Computed values

## the gas-phase dissociative electron attachment e⁻ + TeHEt → TeH⁻ + C2H5
CCSD(T)//ωB97X-D3(BJ) results
remark: not checked against measurements
thermochemical threshold energy at 0 K: 0.12 eV

## a-InGaZnO (In:Ga:Zn = 1:2:1), O atom (bonded to 2 Ga and 2 Zn; 3.66 Å from the defect) at interstitial H (charge -1; as a hydroxyl; nearest metals Ga at 2.5 Å, Ga at 2.6 Å, Ga at 2.6 Å, In at 2.7 Å and Ga at 3.4 Å)
HSE06 on r²SCAN geometries results
remark: such values missed their lab check; a learned potential made the glass; metals trap two of the electrons, and in HSE06 such forms are almost never as stable as charge +1; includes a lasting rearrangement of the glass
quadrupole coupling C_Q of ¹⁷O: -2.72 MHz

## gas-phase abstraction SiH(N(CH3)2)3 + H → Si(N(CH3)2)3 + H2
PW6B95-D3(BJ)//ωB97X-D3(BJ) results
reaction enthalpy at 298 K: -44.1 kJ/mol

## Ni diffusion along the Σ5 (210)[001] symmetric tilt grain boundary in fcc Ag
RPBE results
remark: the same calculation in r2SCAN missed its lab check; may depend on the cell's width
energy of the Ni interstitial or interstitialcy above the most stable state of Ni there: 0.12 eV

## dissociative attachment process e + YFCl2 → F + YCl2⁻ in the gas phase
r²SCAN-D4//ωB97X-D3(BJ) results
remark: not checked against measurements
thermochemical threshold energy at 0 K: 5.60 eV

## neutral Cu atom interacting with a neutral Pb atom in vacuum, lowest electronic state found, classical scattering, repulsive part of the potential, vs. center-of-mass energy
scalar-relativistic MP2 results
remark: not checked against measurements
momentum-transfer cross section (at 100 eV): 4.71 Å²
momentum-transfer cross section (at 300 eV): 3.08 Å²

## pristine RuAl(110), C atom (in C4H11NSi; bonded to 3 H and C; C-C 1.52 Å) of reacted SiH3(NEt2) (split into C4H11NSi (on Al and Ru) and 2 × H (on Ru)), coverage = 1.00/nm2
r²SCAN+rVV10 results
remark: other products may be lower
bond length C-H: 1.09 Å
height above the adsorbate-free surface's top heavy atom: 4.5 Å

## reaction of H3O⁺(aq) with the GeS2 model cluster GeH2(OH)-SGeH3 that hydrolyzes the Ge–S bond, 3 additional explicit water molecules, 1 M etchant, direct pathway without adduct formation
PBE0-D3(BJ)/SMD//B3LYP-D4 results
remark: this method missed its lab check; the change with temperature is unreliable; probably too high, as the hydronium must stay beside the bond
log10 of the Eyring rate per bond in s⁻¹ (80 °C, 1 mol/L of etchant): -3.0
log10 of the Eyring rate per bond in s⁻¹ (160 °C, 1 mol/L of etchant): -1.8

## Si0.5Ge0.5(100)-(2×1):H (1 H per dimer atom), PH3 adsorbed, slab cell with a surface area of 1.22 nm²
r²SCAN+rVV10 results
remark: one random arrangement of the alloy
shortest distance from the molecule's P to the surface's H: 2.93 Å

## α-cristobalite SiO2(101) surface with 4.9 single silanols/nm², etch step (*NH)2(*O)SiF + HCl(g) → (*NH)2SiClF + *OH (HCl breaking the Si-O back bond; NH in place of two of the site's O neighbours), 1.63 nm² slab model
r²SCAN+rVV10 results
remark: not checked against measurements
adsorption energy before reaction (negative if bound): -0.50 eV
reaction energy (from the separated reactants to the product): 0.38 eV
reaction energy (from the separated reactants to the product, at the best site found): 0.31 eV

## RuF2Cl + Cl⁺ + 2e⁻ channel in the electron ionization of gas-phase RuF2Cl2
B2GP-PLYP-D3(BJ)//ωB97X-D3(BJ) results
remark: not checked against measurements; a ground state's spin is unsure
thermochemical threshold energy at 0 K: 15.07 eV

## CH3CH2CH3 on the Al-terminated (110) surface of Al3Ti
rev-vdW-DF2 results
remark: this method missed its lab check
adsorption energy (negative if bound): -0.27 eV
formation energy (against CH4(g) and H2(g)): 1.06 eV

## bare Mo(110) surface, ordered monolayer of the phosphonic acid C6H7O3P (R-PO(OH)2 → RPO3* + H2, R = phenyl), packing density 4.77 molecules/nm², 2 per supercell
rev-vdW-DF2 results
remark: not checked against measurements
reaction energy per molecule (from the uncoated surface and the gas, negative if favourable): -3.26 eV
reaction energy per area (from the uncoated surface and the gas, negative if favourable): -15.5 eV/nm²
work function of the uncoated surface: 4.84 eV

## gas-phase dissociative electron attachment e⁻ + Rh(MeCp)(CO) → Rh(CO) + MeCp⁻
B2GP-PLYP-D3(BJ)//ωB97X-D3(BJ) results
remark: not checked against measurements; a ground state's spin is unsure
thermochemical threshold energy at 0 K: 1.57 eV

## P-doped 3C-SiC (F-43m) with 3.12% of the Si sites substituted (1.5×10²¹ cm⁻³), periodically doped with neutral impurities, r2SCAN cell parameters from before doping, excluding SOC
TASK on r²SCAN geometries results
remark: not checked against measurements
Fermi level above the conduction band edge (undoped host with as many electrons in jellium): 0.691 eV

## neutral Ge atom interacting with a neutral Lu atom in vacuum, spin-polarized (unrestricted), lowest state found
scalar-relativistic r²SCAN results
net number of unpaired spins (2.4 Å apart): 3

## aqueous conversion of [Al(C7H4O3)(H2O)4]⁺ (octahedral, singlet, ligand bound by 1 carboxyl O and 1 phenolic O) to [Al(C7H5O3)(OH)(H2O)3]⁺ (octahedral, singlet, ligand bound by 1 carboxyl O and 1 phenolic O, protonated at carboxyl O), balanced by liquid water; ligand, in any protonation state: salicylate
ωB97M-V/SMD//B3LYP-D4 with no outer waters results
remark: not checked against measurements
standard Gibbs energy change at 25 °C: 18.6 kJ/mol

## [Fe(C2H4NO2)(H2O)4]²⁺ dissolved in water, octahedral, sextet, ligand bound by 1 O on N and 1 carbonyl O, protonated at amide N; ligand, in any protonation state: acetohydroxamate
ωB97M-V/SMD//B3LYP-D4 with no outer waters results
Wiberg bond order from Fe to the ligand's O on N: 0.58
Wiberg bond order from Fe to the ligand's carbonyl O: 0.30
lowest Wiberg bond order from Fe to water: 0.20
highest Wiberg bond order from Fe to water: 0.21

## wet-etch step in which aqueous F⁻ breaks the Ti-O bond of the TiO2 cluster model Ti(OH)2F-OTi(OH)3, plus 3 explicit H2O, etchant conc. 1 M, route beginning with attachment of the incoming group to the metal
r²SCAN-D4/SMD//B3LYP-D4 results
remark: this method missed its lab check; includes the metal's uptake of water; the metal may hold too few waters; forms with a further bridge, which can be much lower, were left out
Gibbs energy of the reactant complex relative to the separated reactants (25 °C): -14.7 kJ/mol
Gibbs energy of the first transition state relative to the separated reactants (Ti-F forms, 25 °C): 0.9 kJ/mol
Gibbs energy of the first intermediate relative to the separated reactants (with the bond whole and a new group other than water on the metal, 25 °C): -40.0 kJ/mol
Gibbs energy of the second transition state relative to the separated reactants (H transfer, 25 °C): -8.6 kJ/mol
Gibbs energy of the second intermediate relative to the separated reactants (with the bond whole and a new group other than water on the metal, 25 °C): -13.6 kJ/mol
Gibbs energy of the third transition state relative to the separated reactants (Ti-O breaks, 25 °C): 2.1 kJ/mol

## Se-doped Janus 2H-MoSSe monolayer, Se on the S sublattice, free-standing
dielectric-dependent range-separated hybrid r²SCAN results
most stable charge with Fermi level in mid gap: 0.00 e
only stable charge: 0.00 e

## amorphous In-Ga oxide (In:Ga = 2:1), Ga atom (bonded to 4 O; 3.37 Å from the defect) at an O vacancy (charge 0; the missing O was bonded to 3 In and 1 Ga; nearest metals In at 1.7 Å, In at 2.0 Å, Ga at 2.2 Å, In at 2.7 Å and Ga at 3.3 Å)
LAK on r²SCAN geometries results
remark: such values missed their lab check; a learned potential made the glass; includes a lasting rearrangement of the glass
quadrupole coupling C_Q of ⁷¹Ga: 25.9 MHz

## amorphous In-Ga-Zn oxide (In:Ga:Zn = 2:2:1), Ga atom (bonded to 4 O at 1.84 to 1.87 Å), defect-free, quenched sample 7
LAK on r²SCAN geometries results
remark: such values missed their lab check; a learned potential made the glass
quadrupole coupling C_Q of ⁷¹Ga: -11.8 MHz

## gaseous tris(acetylacetonato)indium (In(acac)3), In atom (bonded to 6 O), single molecule in vacuum
r²SCAN ΔSCF on r²SCAN+rVV10 geometries results
remark: its lab check passed, but lacked some of these elements
core-level In 3d5/2 binding-energy shift (relative to In bonded to 3 C in gaseous InMe3): -0.72 eV
initial-state part of the In 3d5/2 shift (relative to In bonded to 3 C in gaseous InMe3): -0.66 eV
final-state (screening) part of the In 3d5/2 shift (relative to In bonded to 3 C in gaseous InMe3): -0.06 eV

## RhBi2 in P-1, r2SCAN structure, axes a < b < c
PBEsol + Boltzmann transport with a constant relaxation time results
remark: the same calculation in r2SCAN missed its lab check on Hall coefficients for a constant mean free path; without dispersion, so weakly bound layers or chains may lie too far apart; a component's sign depends on the scattering that is assumed
ordinary weak-field Hall coefficient at 295 K (negative if electron-like) (averaged over directions): 5.64 ×10⁻¹⁰ m³/C